{"formula": "MgZn7S4Se4", "sg": "Cm", "case": "P substituting for S (site 2 of 4), 1 in 8", "xc": "DFT (r2SCAN)", "computed largest gap near E_F [eV]": 2.166, "computed energy gap between occupied and unoccupied states [eV]": 0.000}